Task: estimate the r2SCAN and HSE06 result for CrBeNd3S7 in P6_3.
Answer: largest squared electromechanical coupling factor for thickness-shear vibration 4.2 %, maximum e31,f 0.55 C/m² and energy-harvesting figure of merit FOM_max 2.3 GPa

Q: What does r2SCAN+rVV10 and r2SCAN give for Mg4TeSe2S in P-4m2?
A: The largest squared electromechanical coupling factor for thickness-shear vibration is 4.2 %, the maximum e31,f is 0.27 C/m² and the energy-harvesting figure of merit FOM_max is 1.2 GPa.

Task: estimate the r2SCAN result for Sr2TaN3 in Cmc21.
Answer: largest squared electromechanical coupling factor for thickness-shear vibration 14.3 %, maximum e31,f 1.25 C/m² and energy-harvesting figure of merit FOM_max 12.6 GPa

Q: What does r2SCAN give for Zn4Be3Si3O12S in P-43n?
A: The largest squared electromechanical coupling factor for thickness-shear vibration is 0.1 %, the maximum e31,f is 0.07 C/m² and the energy-harvesting figure of merit FOM_max is 0.09 GPa.

Task: estimate the r2SCAN result for P2Te2O9 in Cc.
Answer: largest squared electromechanical coupling factor for thickness-shear vibration 2.7 %, maximum e31,f 0.50 C/m² and energy-harvesting figure of merit FOM_max 1.8 GPa

Q: What does r2SCAN give for CaAsP in C2?
A: The largest squared electromechanical coupling factor for thickness-shear vibration is 0.4 %, the maximum e31,f is 0.22 C/m² and the energy-harvesting figure of merit FOM_max is 0.28 GPa.

Q: What does r2SCAN give for Ca2BeSi2O7 in P-421m?
A: The largest squared electromechanical coupling factor for thickness-shear vibration is 6.0 %, the maximum e31,f is 0.59 C/m² and the energy-harvesting figure of merit FOM_max is 4.6 GPa.

Q: What does r2SCAN give for In2CdGeN4 in I-42m?
A: The largest squared electromechanical coupling factor for thickness-shear vibration is 3.8 %, the maximum e31,f is 0.65 C/m² and the energy-harvesting figure of merit FOM_max is 3.8 GPa.

Task: estimate the r2SCAN+rVV10 and r2SCAN result for SnMgAg2Se4 in I-42m.
Answer: largest squared electromechanical coupling factor for thickness-shear vibration 4.1 %, maximum e31,f 0.30 C/m² and energy-harvesting figure of merit FOM_max 1.0 GPa

Q: What does r2SCAN+rVV10 and r2SCAN give for BiCa2Ba2SbO in I4mm?
A: The largest squared electromechanical coupling factor for thickness-shear vibration is 0.1 %, the maximum e31,f is 0.10 C/m² and the energy-harvesting figure of merit FOM_max is 0.05 GPa.

Q: What does r2SCAN give for SrB2Se4 in Cc?
A: The largest squared electromechanical coupling factor for thickness-shear vibration is 11.0 %, the maximum e31,f is 0.48 C/m² and the energy-harvesting figure of merit FOM_max is 2.3 GPa.

Q: What does r2SCAN+U+rVV10 and HSE06 give for N2H7VO5P in P2_1?
A: The largest squared electromechanical coupling factor for thickness-shear vibration is 3.9 %, the maximum e31,f is 0.21 C/m² and the energy-harvesting figure of merit FOM_max is 0.85 GPa.

Task: estimate the r2SCAN+U and PBEsol+U result for FeBi3O7 in P2_1.
Answer: largest squared electromechanical coupling factor for thickness-shear vibration 1.3 %, maximum e31,f 0.39 C/m² and energy-harvesting figure of merit FOM_max 0.55 GPa

Q: What does r2SCAN and HSE06 give for RuSrTeO6 in P312?
A: The largest squared electromechanical coupling factor for thickness-shear vibration is 0.3 %, the maximum e31,f is 0.19 C/m² and the energy-harvesting figure of merit FOM_max is 0.33 GPa.

Q: What does r2SCAN give for Sr-åkermanite (strontium magnesium disilicate)?
A: The largest squared electromechanical coupling factor for thickness-shear vibration is 0.1 %, the maximum e31,f is 0.15 C/m² and the energy-harvesting figure of merit FOM_max is 0.4 GPa.

Q: What does r2SCAN give for HgCu2SiTeS3 in Cm?
A: The largest squared electromechanical coupling factor for thickness-shear vibration is 9.6 %, the maximum e31,f is 0.87 C/m² and the energy-harvesting figure of merit FOM_max is 5.1 GPa.

Task: estimate the r2SCAN+rVV10 and r2SCAN result for KLaGeSe4 in P21.
Answer: largest squared electromechanical coupling factor for thickness-shear vibration 2.6 %, maximum e31,f 0.21 C/m² and energy-harvesting figure of merit FOM_max 0.55 GPa

Q: What does r2SCAN+rVV10 and r2SCAN give for Na(H3PO4)(HSO4) in P21?
A: The largest squared electromechanical coupling factor for thickness-shear vibration is 8.7 %, the maximum e31,f is 0.24 C/m² and the energy-harvesting figure of merit FOM_max is 1.1 GPa.

Task: estimate the r2SCAN result for AlBeNa3Si2O8 in P2_12_12.
Answer: largest squared electromechanical coupling factor for thickness-shear vibration 0.1 %, maximum e31,f 0.07 C/m² and energy-harvesting figure of merit FOM_max 0.1 GPa

Q: What does r2SCAN+rVV10 and r2SCAN give for lithium aluminum telluride (LiAlTe2) in I-42d?
A: The largest squared electromechanical coupling factor for thickness-shear vibration is 0.4 %, the maximum e31,f is 0.09 C/m² and the energy-harvesting figure of merit FOM_max is 0.11 GPa.

Task: estimate the r2SCAN+rVV10 and HSE06 result for MFM-300(V(III)) (C16H8O10V2).
Answer: largest squared electromechanical coupling factor for thickness-shear vibration 0.2 %, maximum e31,f 0.04 C/m² and energy-harvesting figure of merit FOM_max 0.08 GPa

Q: What does r2SCAN+rVV10 and r2SCAN give for wurtzite ZnTe in P63mc?
A: The largest squared electromechanical coupling factor for thickness-shear vibration is 0.0 %, the maximum e31,f is 0.02 C/m² and the energy-harvesting figure of merit FOM_max is 0 GPa.

Q: What does r2SCAN+rVV10 and r2SCAN give for In2ZnTe3S in P1?
A: The largest squared electromechanical coupling factor for thickness-shear vibration is 1.3 %, the maximum e31,f is 0.20 C/m² and the energy-harvesting figure of merit FOM_max is 0.38 GPa.

Q: What does r2SCAN give for ZnCa3Ge5O14 in P321?
A: The largest squared electromechanical coupling factor for thickness-shear vibration is 0.4 %, the maximum e31,f is 0.26 C/m² and the energy-harvesting figure of merit FOM_max is 0.37 GPa.

Q: What does r2SCAN and HSE06 give for Gd3Lu5O12 in P1?
A: The largest squared electromechanical coupling factor for thickness-shear vibration is 0.0 %, the maximum e31,f is 0.06 C/m² and the energy-harvesting figure of merit FOM_max is 0.03 GPa.

Q: What does r2SCAN+U and HSE06 give for Fe2BiYO6 in R3?
A: The largest squared electromechanical coupling factor for thickness-shear vibration is 7.5 %, the maximum e31,f is 0.98 C/m² and the energy-harvesting figure of merit FOM_max is 2.9 GPa.

Q: What does r2SCAN+U and HSE06 give for WO5P in P2_12_12_1?
A: The largest squared electromechanical coupling factor for thickness-shear vibration is 1.3 %, the maximum e31,f is 0.27 C/m² and the energy-harvesting figure of merit FOM_max is 0.8 GPa.

Task: estimate the r2SCAN result for VCu3TeS3 in R3m.
Answer: largest squared electromechanical coupling factor for thickness-shear vibration 1.0 %, maximum e31,f 0.17 C/m² and energy-harvesting figure of merit FOM_max 0.4 GPa

Task: estimate the r2SCAN result for WCa2BaN4 in Pmn2_1.
Answer: largest squared electromechanical coupling factor for thickness-shear vibration 11.7 %, maximum e31,f 1.05 C/m² and energy-harvesting figure of merit FOM_max 10.1 GPa

Q: What does r2SCAN+rVV10 and r2SCAN give for GaSiAsSe in P3m1?
A: The largest squared electromechanical coupling factor for thickness-shear vibration is 0.2 %, the maximum e31,f is 0.07 C/m² and the energy-harvesting figure of merit FOM_max is 0.09 GPa.

Q: What does r2SCAN give for Ga4SrO7 in Pmn2_1?
A: The largest squared electromechanical coupling factor for thickness-shear vibration is 11.0 %, the maximum e31,f is 0.53 C/m² and the energy-harvesting figure of merit FOM_max is 2.5 GPa.

Q: What does r2SCAN+rVV10 and r2SCAN give for lithium indium diselenide (LiInSe2) in Pna2_1?
A: The largest squared electromechanical coupling factor for thickness-shear vibration is 2.6 %, the maximum e31,f is 0.25 C/m² and the energy-harvesting figure of merit FOM_max is 0.84 GPa.